Calculated properties

At the PET-OMat-S (machine-learned potential) level, Nb4Co3Ni3Ga2 (Pm) shows an E_f of -0.3 eV/atom.

At the HSE06 level, Co2NiCuAl4 (Amm2) shows an E_f of -0.4 eV/atom.

At the r2SCAN+rVV10 level, Sn3Sb6Te11Se (Cm) shows an E_f of -0.2 eV/atom.

At the r2SCAN level, Ti4C3O (R-3m) shows an E_f of -1.5 eV/atom.